Simulation summary

DyMn2SiC [Cmcm, No. 63] | r²SCAN (remark: 4f moments left out) | net moment per magnetic atom with spins free to turn: 0.00 μB | magnetisation with spins free to turn: 0.00 T